Computed values

L1₁-ordered PtCu, uniaxial strain ∥ [11-20]: -1.5%, transverse dimensions constant | rMGGAC (remark: doubtful: the run may have ended in a false, metastable or unconverged electronic or spin state) | DOS within ~0.2 eV of E$_{F}$: 0.488 states/eV per atom | average band velocity magnitude at E$_{F}$: 6.858 10⁵ m/s
Sc$_{6}$PtTe$_{2}$ [P-62m, #189] | PET-OMAD-S (machine-learned potential) (remark: without LO-TO splitting) | ω$_{max}$(Γ): 260 cm^-1
VCu$_{5}$ [Cmmm, #65] | PET-OMat-S (machine-learned potential) | minimum optical phonon frequency ω$_{min}$ at the Γ point (imaginary modes negative): 144.1 cm^-1
C6H5NO3 [P21/m], at 1 GPa | rVV10 | m$_{h}$* (harmonic average over directions): 2.245 m₀
Cr$_{3}$Au$_{5}$ [Cmmm, #65], biaxially strained by +3% in the (001) plane | PBEsol (remark: not the ground state) | volume per atom: 17 A^3/atom
YSb2O4Cl [P4/mmm] | PBEsol | G$_{VRH}$: 47.04 GPa | Young's modulus (Voigt–Reuss–Hill average): 119.5 GPa | second-order elastic constant C$_{11}$: 196.3 GPa | second-order elastic constant C$_{12}$: 107.1 GPa | second-order elastic constant C$_{13}$: 35.60 GPa
MnCo [Pnma] | r2SCAN | mass density: 9.383 g/cm^3 | mean NN distance: 2.389 Å | unit cell dimension a: 4.200 Å | cell parameter along the b axis: 3.883 Å | c-axis lattice parameter: 4.943 Å | mean bond length between the Mn site and its 11 nearest neighbours: 2.420 Å
SrHOI [C2/m] | HSE06 | calculated band gap: 4.8 eV
Ag$_{6}$BiPS$_{6}$ [R3, #146] | PBEsol | calculated direct band gap: 1.453 eV
NiAg$_{8}$ [I4/mmm, #139] | EAM (force field) | volume per atom: 17 A^3/atom
Pb$_{2}$KCuS$_{2}$F$_{2}$ [P-4m2, #115], using the Pb$_{2}$AgCuS$_{2}$F$_{2}$ cell parameters | HSE06 | calculated direct band gap: 2.935 eV
La$_{3}$Rh$_{4}$Sn$_{4}$ [Immm, #71] | vdW-DF-cx (remark: doubtful: it includes the strain energy of another functional's geometry) | formation energy: -0.7 eV per atom